DFT results

formula, space group, case, functional, heat of formation [eV atom⁻¹], lab value
CaCu3SnTc3O12, Pmmn, -, r²SCAN+U, -1.70, -
Ta₂Mo₂C₃, I4/mmm, -, r²SCAN, -0.42, -
Ni₅B₃, P4/ncc, -, r²SCAN, -0.25, -
Al₂RhSe₅, P2₁/c, -, r²SCAN+rVV10, -0.66, -
NaGaH₄, P2₁/c, -, r²SCAN, -0.01, -
HfPdAuAl, F4̄3m, NSP calculation, r²SCAN, -0.68, -
MnVO₄, Cm, -, r²SCAN+U, -2.17, -
Zn₃MoO₆, P31m, -, r²SCAN, -1.66, -
Cs₄₀Na₁₀CrAg₉Bi₂₀, P1̄, -, r²SCAN, -0.46, -
MgCN₂, R3̄m, -, r²SCAN, -0.76, formation enthalpy = -60.3 kcal/mol (298 K)
Cu2Se3, P-1, -, r²SCAN+rVV10, -0.09, -
Li₃N, P6/mmm, -, r²SCAN, -0.45, formation enthalpy = -164 kJ/mol